Calculated properties

RPBE predicts that PZT 50/50 (R3m) (remark: doubtful: it includes the strain energy of another functional's geometry) has a ΔH_f of -2.19 eV atom⁻¹.
GGA-PBE gives TiTaO4 (P-4m2) a ΔH_f of -2.71 eV atom⁻¹.
GGA-PBE gives Cr6GaPb (Pm-3) a ΔH_f of 0.31 eV atom⁻¹.
Experiment gives MgSiO3 (Pnma) a formation enthalpy of -1450 kJ/mol (perovskite, 298 K). PBE+D3(BJ) predicts that orthorhombic magnesium metasilicate perovskite (remark: doubtful: it includes the strain energy of another functional's geometry) has a ΔH_f of -2.64 eV atom⁻¹.
LDA predicts that Ni3Cd3Se4 (Pm) (remark: doubtful: it includes the strain energy of another functional's geometry) has a ΔH_f of -0.13 eV atom⁻¹.
GGA-PBEsol predicts that TaP (I41md) has a ΔH_f of -1.02 eV atom⁻¹.
MACE-MPA-0 (machine-learned potential) predicts that Ca₂LaRuO₆ (R-3) (remark: not the ground state) has a ΔH_f of -2.52 eV atom⁻¹.
GGA-PBEsol gives Ge₃S₂Se (P-3m1) a ΔH_f of -0.26 eV atom⁻¹.
LDA gives Mg3ZnO4 (Cmmm) (remark: doubtful: it includes the strain energy of another functional's geometry) a ΔH_f of -2.69 eV atom⁻¹.
r²SCAN gives MgCd₂TeO₆ (Fm-3m) a ΔH_f of -1.43 eV atom⁻¹.
GGA-PBE gives KNaHI (P4mm) a ΔH_f of -0.77 eV atom⁻¹.
PBE+U predicts that EuBi₂Ta₂O₉ (Aea2) has a ΔH_f of -2.83 eV atom⁻¹.
GGA-PBEsol predicts that CoAg (P-6m2) (remark: doubtful: it includes the strain energy of another functional's geometry) has a ΔH_f of 0.48 eV atom⁻¹.
GGA-PBEsol gives SnGe7 (P3m1) a ΔH_f of 0.04 eV atom⁻¹.
GGA-PBEsol gives InGa2As3 (P63mc) a ΔH_f of -0.24 eV atom⁻¹.
PET-MAD-S 1.6 (machine-learned potential) predicts that Al₃B₅As₈ (Pmm2) (remark: doubtful: it includes the strain energy of another functional's geometry) has a ΔH_f of 0.32 eV atom⁻¹.